First-principles data

crystal	space group	case	functional	result
tetragonal ordered In0.5Al0.5P	#115	indium-site potassium	DD-RSH-CAM	r_min(K–P), charge state q = +1 2.91 angstrom; K dopant offset from the lattice site at q = +1 0.98 angstrom; r_min(K–P), charge state q = 0 2.85 angstrom; K dopant offset from the lattice site at q = 0 0.99 angstrom; r_min(K–P), charge state q = -1 2.79 angstrom; K dopant offset from the lattice site at q = -1 0.55 angstrom
cubic ordered Ga0.25Al0.75P	#215	aluminum-site potassium, an ordered alloy	HSE06	r_min(K–P), charge state q = +3 3.02 angstrom; K dopant offset from the lattice site at q = +3 0.94 angstrom; r_min(K–P), charge state q = +1 2.85 angstrom; K dopant offset from the lattice site at q = +1 0.67 angstrom; r_min(K–P), charge state q = 0 2.78 angstrom; K dopant offset from the lattice site at q = 0 0.68 angstrom